First-principles data

monoclinic HfO2 (P2_1/c), F_O–V_O pair, O sites with 4 Hf ligands, mean bond length 2.20 Å, and 3 Hf ligands, mean bond length 2.08 Å, net spin moment 1 μB when the charge is +2 and 0 μB when it is +1, metastable geometry at charge +2 by HISS (remark: the pair isn't bound at some charges; the host also self-traps holes; such values missed their lab check) → spectral width of the emission at T = 0 K (h⁺ capture, initial q = +1) 0.50 eV